Computed values

Compound & Symmetry & Theory & Reflectance at 589 nm [%] & Refractive index at 589 nm & Extinction coefficient at 589 nm & Refractive index at 193 nm & Extinction coefficient at 193 nm \\
\hline
PbSnSTe & I-4m2 & r2SCAN+rVV10 & 59.55 & 4.960 & 3.677 & 1.130 & 1.506 \\